| compound | space group | case | functional | remark | result |
|---|---|---|---|---|---|
| polar o-phase (Pca21) ZrO2 (100) film with 3 layers of metal ions and vacuum on both sides | - | c as the polar axis, unpassivated | r2SCAN on r2SCAN+rVV10 geometries | not checked against measurements | total energy of the corresponding bulk phase relative to the bulk m-phase (P21/c) 50.0 meV per cation |
| the gas-phase reaction AlF3(PMe3) → AlF3 + PMe3 | - | - | ωB97M(2)//PBE0-D3(BJ) | this method missed its lab check | bond dissociation enthalpy, ΔH_298 142.8 kJ/mol |
| amorphous WO3 with 4.1 OH per nm² (a model of tungsten's native oxide) | - | reaction O-H* + Hf(OiPr)4 → O-Hf(OiPr)3* + iPrOH (Hf(OiPr)4 = tetraisopropoxohafnium), 1.46 nm² cell, gas at 10 Pa | transition-state theory on r2SCAN+rVV10 | not checked against measurements; an upper limit; one patch of a glass that a learned potential made; other bonds change too | −kB d ln k_des/d(1/T) of the gaseous product at 250 °C 1.15 eV; log10 of the attempt frequency for desorption of the volatile product in s⁻¹ at 250 °C 18.5; lg(k_des/s⁻¹) for gaseous product desorption, T = 250 °C 7.4 |
| amorphous In-Ga-Zn-O (In:Ga:Zn = 2:1:1) | - | Ga atom (bonded to 4 O at 1.79 to 1.89 Å), quenched structure 5, no defects | r2SCAN | such values missed their lab check; a learned potential made the glass; the sign means little, as η is near 1 | gallium-71 quadrupolar coupling C_Q 13.6 MHz; asymmetry parameter of the nuclear quadrupole interaction 0.97 |
| gas-phase EI fragmentation pathway InCl2(NiPr2) + e⁻ → [InCl2]⁺ + NiPr2 + 2e⁻ | - | - | ωB97M-V//ωB97X-D3(BJ) | not checked against measurements | thermochemical onset at 0 K 10.55 eV |
| amorphous HfO2 with 6.7 OH/nm² | - | MoCl5 adsorbed on a full inhibitor layer of acetic acid (bound by AcOH + OH* → C2H3O2* + H2O; 6.7 per nm²), less one molecule per cell,, 1.19 nm² supercell | optB88-vdW//r2SCAN+rVV10 | not checked against measurements; includes a rearrangement of the surface; one patch of a glass that a learned potential made | molecular adsorption energy (negative if bound) -1.48 eV |
| lone Mo adatom on 3% biaxially compressed Cu(110) | - | - | transition-state theory on RPBE with r2SCAN+rVV10's prefactor | not checked against measurements; the adatom is metastable, as it's lower once it enters or rearranges the surface; the adatom is partly embedded, or the surface buckles under it; the prefactor is assumed, and may be tenfold off; only a scale, as the barrier is under 3 kT | kex per path, adatom ↔ surface atom (T = 25 °C) 9.2e+11 s⁻¹; kex per path, adatom ↔ surface atom (T = 100 °C) 1.4e+12 s⁻¹; kex per path, adatom ↔ surface atom (T = 250 °C) 2.3e+12 s⁻¹; kex per path, adatom ↔ surface atom (T = 400 °C) 3e+12 s⁻¹ |
| clean (110) surface of molybdenum | - | reaction Mo(PhEt)2 → C16H19Mo* + H* (by C-H scission; Mo(PhEt)2 = bis(ethylbenzene)molybdenum) at a full inhibitor layer of 3-hexyne (bound by hexyne → C6H9* + ½ H2; 3.3 per nm²), lateral cell area 1.54 nm², under 10 Pa of gas | transition-state theory on r2SCAN+rVV10 | not checked against measurements; a structure isn't fully relaxed; assumes that the H is carried off; with estimated vibrations | log₁₀ of the net reaction rate per surface site (s⁻¹) at 150 °C, side reactions ignored -14.6; log₁₀ of the net reaction rate per surface site (s⁻¹) at 250 °C, side reactions ignored -12.2; log₁₀ of the net reaction rate per surface site (s⁻¹) at 350 °C, side reactions ignored -10.6 |
| reaction of Zn(CH3)2 with HCl to form Zn(CH3)Cl and CH4 in the gas phase | - | - | ωB97M-V//ωB97X-D3(BJ) | - | κ_Eck at 100 °C for the highest-lying TS 1.9; κ_Eck at 200 °C for the highest-lying TS 1.5; κ_Eck at 300 °C for the highest-lying TS 1.3; κ_Eck at 400 °C for the highest-lying TS 1.2 |
| AlCl3/Si(111):OH, with each top-layer Si bonded to a single OH | - | not dissociated, surface concentration 0.87E14 cm-2 | r2SCAN+rVV10 | an idealized termination | surface preparation energy (distortion to the adsorption geometry) 0.73 eV; adsorbate deformation energy 0.64 eV; adsorbate-surface interaction energy relative to the deformed fragments -3.30 eV; Ec^nl contribution to E_ads -0.32 eV; zero-point energy change upon adsorption (ΔZPE) 0.04 eV; maximum adsorbate vibrational wavenumber (harmonic approximation) 559 cm⁻¹ |
| an extra Sc atom in amorphous SiO2 | - | charge +3, Fermi level at mid-gap, mean over cells' lowest sites | PBEsol on r2SCAN geometries | not checked against measurements; a learned potential made the glass | E_sol vs. bulk Sc 1.59 eV; solution energy with a gas-phase Sc atom as reference -2.94 eV |
| amorphous organosilica (SiCOH) with a quarter of its siloxane linkages replaced by Si-CH2-Si (represented by Si32C16O48H32) | - | reaction Si-O + NH3 → Si-NH2 + H-O of one molecule with one Si-O bond, single typical site: bond length 1.64 Å, Si under attack with 2 O and 2 C neighbors, departing O with 2 Si neighbors and a bond angle of 131° | transition-state theory on r2SCAN+rVV10 | not checked against measurements; the glass is a bond-switching model; may be several orders of magnitude too high; rough, as the saddle's unstable mode wasn't resolved; no tunnelling or back reaction | log10 of the reaction rate constant k in s⁻¹ at 25 °C, starting from the molecular precursor state beside the bond -27.0; decadic logarithm of the rate in s⁻¹, normalised per bond, with the dissolved molecules in equilibrium with 1 bar of gas at 25 °C -30.2 |
| InGaZnO4 in the amorphous phase | - | In atom (bonded to 6 O; 2.75 Å from the defect) at interstitial H (charge -1; as a hydroxyl; nearest metals Zn at 2.5 Å, Ga at 2.7 Å, Zn at 2.7 Å, In at 2.8 Å and Zn at 2.8 Å) | r2SCAN | such values missed their lab check, which had only other elements; a learned potential made the glass; metals trap two of the electrons, and in HSE06 such forms are almost never as stable as charge +1; includes a lasting rearrangement of the glass | ¹¹⁵In NQCC (C_Q) -278 MHz; asymmetry parameter of the nuclear quadrupole interaction 0.43 |
| RhH adsorbed on Si-terminated MnP-type RhSi(011) (axes b < a < c) | - | - | optB88-vdW//rev-vdW-DF2 | the same calculation in rev-vdW-DF2 missed its lab check | E_form (ref. Rh(s), H2(g)) 0.24 eV |
| F on O's site in amorphous In-Ga-Zn oxide (In:Ga:Zn = 3:2:1) | - | at an O site originally bonded to Ga at 1.88 Å, Ga at 1.89 Å, In at 2.25 Å, In at 2.29 Å, Fermi level at the conduction band minimum, against ½F2 and ½O2 | r2SCAN | a learned potential made the glass; not checked against measurements; one site in one model; includes a lasting rearrangement of the glass | energy required to form the defect in charge state -1 0.94 eV |
| SiH2Cl2 adsorbed on Ni-terminated δ-Ni2Si(100) (axes b < a < c) precovered with 2.9 CH2CHCH2 per nm² | - | surface cell area 1.05 nm² | RPBE//rev-vdW-DF2 | the same calculation in rev-vdW-DF2 missed its lab check on clean surfaces; the layer rearranges into a higher form than its reference, and a lower one may exist | adsorption energy ΔE_ads (exothermic negative) -0.05 eV |
| Ba3Cd2Sb4 | No. 12 | relaxed using the r2SCAN functional, b the shortest axis and a the longest | r2SCAN + Boltzmann transport with a constant mean free path | this method missed its lab check; without dispersion, so weakly bound layers or chains may lie too far apart; its Fermi surface is small, so slight doping could change this greatly; so anisotropic that a polycrystal's value can lie far from the mean | ordinary Hall effect (OHE) coefficient averaged over orientations at 295 K (weak field, negative for electrons) 77.2 ×10⁻¹⁰ m³/C |
| gaseous Ru(C2H4)(CO)4⁻ | - | doublet, anion of: tetracarbonyl(ethylene)ruthenium | ωB97X-D3(BJ) | - | minimum Hirshfeld spin population on a single CO ligand 0.02; highest integrated spin density on one carbonyl ligand (Hirshfeld partitioning) 0.62 |
| reaction TiBr4* + SiCl3* → TiBr3* + SiBrCl3* on Si/Ti-terminated C54-TiSi2(131) (axes a < b < c) | - | - | RPBE//rev-vdW-DF2 | this method puts whole depositions too far uphill | reaction energy at infinite separation of the adsorbed species 0.98 eV |
| Co | P63/mmc | free-standing 0.87 nm diameter [2-1-10] nanowire, 14 atoms per repeat | PBEsol | this method missed its lab check on elements' work functions | work function Φ 4.64 eV |
| Ta(C2H5)F4* dissociation to TaF4* + C2H5* on Al3Ta(110)-Al | - | - | r2SCAN+rVV10//rev-vdW-DF2 | the same calculation in rev-vdW-DF2 missed its lab check; the saddle has no imaginary mode on a rigid slab; the saddle is mainly another motion than the bond's breaking | activation energy (Ea) relative to the adsorbed reactant state 0.60 eV |
| Ti-substituted Pca2₁ Hf0.5Zr0.5O2, 6.25% of cation sites | - | one Hf15Zr15Ti2O64 quasi-random supercell as a single-domain (001) film, equibiaxial strain of -1%, Voigt axes set with 1 on the long axis and 3 on the polarization vector counted from the fluorite structure | r2SCAN+rVV10 | not checked against measurements | effective piezoelectric coefficient d33,f of a clamped film along the film normal -3.24 pm/V |
| amorphous In-Ga-Zn-O (In:Ga:Zn = 1:3:2) | - | O atom (bonded to 1 In, 1 Ga and 1 Zn; 3.08 Å from the defect) at an O vacancy holding two H (charge +2; as one H on metal and a hydroxyl; the missing O was bonded to 2 Ga and 1 Zn; nearest metals Ga at 1.9 Å, Ga at 2.0 Å, Zn at 2.9 Å, Ga at 3.3 Å and Ga at 3.3 Å) | HSE06 on r2SCAN geometries | such values missed their lab check; a learned potential made the glass | oxygen-17 quadrupolar coupling C_Q 5.30 MHz |
| cubic gallium arsenide | - | Fe-on-Ga substitution, charge q = 0, 2S = 5 | r2SCAN | - | direction-independent on-site spring constant k of iron 9.1 eV/Å² |